Task: estimate the r²SCAN+rVV10 result for Bi<sub>2</sub>TlO<sub>4</sub>Br [Pba2].
Answer: net magnetic moment μ 0.00 μ_B/atom

Q: What does r²SCAN+U give for MnAgNa<sub>2</sub>Cl<sub>6</sub> [P2<sub>1</sub>/c]?
A: The net magnetic moment μ is 0.40 μ_B/atom.

Q: What does r2SCAN give for CoPaAsH<sub>2</sub> [P-6m2]?
A: The mass per unit volume is 10.33 g/cm3, the energy relative to the most stable decomposition products is 87 meV per atom, the E<sub>coh</sub> per atom is 4.21 eV/atom and the electronic DOS g(E<sub>F</sub>) is 0.44 per eV per atom.

Q: What does r²SCAN+rVV10 give for tetragonal Na3PS4 [P-421c]?
A: The net magnetic moment μ is 0.00 μ_B/atom.

Q: What does r2SCAN give for Li6Zn5O8 [Pmm2]?
A: The calculated E<sub>g</sub> (direct) is 1.92 eV.

Q: What does r²SCAN+rVV10 give for Bi<sub>3</sub>Hg<sub>2</sub>K<sub>3</sub> [Cmcm]?
A: The atomic volume is 34.0 Å³/atom.

Task: estimate the r2SCAN result for NbMn2Ge2 [I4/mmm].
Answer: maximum atomic magnetic moment μ<sub>max</sub> 2.80 Bohr magnetons, magnetization 0.84 T, spin polarization ratio at the Fermi energy (absolute value) 37 % and energetic preference for ferromagnetism over the lowest-lying alternative ordering 8 meV per magnetic atom

Task: estimate the r²SCAN+U result for AcCrSrO<sub>4</sub> [I4mm].
Answer: frozen-geometry energy gain of ferromagnetic over antiparallel order -79.9 meV per magnetic atom, change in E<sub>AFM</sub> − E<sub>FM</sub> per 1% volume expansion 3.79 meV per magnetic atom, ratio of local moment magnitudes in the ferromagnetic state to those in the antiferromagnetic state 1.01, relative volume excess of the ferromagnetic state over the antiparallel spin state 0.41 %, fraction of the energy advantage of antiparallel over parallel spins lost on a 1% increase in volume 4.7 % and energy difference E<sub>FM</sub> − E<sub>AFM</sub> at the same geometry 80 meV per magnetic atom